| crystal | symmetry | theory | volume per atom [Å³/atom] |
|---|---|---|---|
| BaHgNiF6 | P-31c | r²SCAN+U | 17 |